At the r²SCAN on r²SCAN+rVV10 geometries level, intact adsorbed InMe3 on TiN(111) covered by 2/3 ML O + 1/3 ML OH, both on the N sites that continue the bulk lattice (coverage 1.08 per nm²) (remark: an idealized termination) shows a work function after adsorption of 4.10 eV. At the r²SCAN on r²SCAN+rVV10 geometries level, reacted PH3 (split into PH2 (on Ru) and H (on Ru)) on Ru(0001) slab with an ordered (2×2) overlayer of O adatoms in threefold hcp positions (¼ monolayer) (coverage 0.99 per nm²) (remark: other products may be lower) shows a work function after adsorption of 4.88 eV. According to r²SCAN on r²SCAN+rVV10 geometries, intact adsorbed InMe3 on Mo(110) with one threefold-site O atom per two top-layer Mo atoms (2×1 periodicity) (coverage 0.89 per nm²) (remark: at best metastable, as a reacted form is lower) has a work function after adsorption of 4.94 eV. According to r²SCAN on r²SCAN+rVV10 geometries, reacted TiCl4 (split into Cl2Ti (on W) and 2 × Cl (on W)) on pristine W(110) (coverage 0.88 per nm²) (remark: other products may be lower) has a work function after adsorption of 4.45 eV.